compound & case & functional & remark & classical activation energy for electron capture at charge +1, from the CC diagram [eV] \\
\hline
cubic GaAs & (V$_\text{As}$–Ga$_\text{As}$) defect complex, total spin moment of 0 μB in the +1 charge state and 1 μB in the 0 charge state, with a metastable structure in the 0 charge state & r2SCAN & from an extrapolated curve; such barriers missed their lab check, and real ones can be far lower & 0.00 \\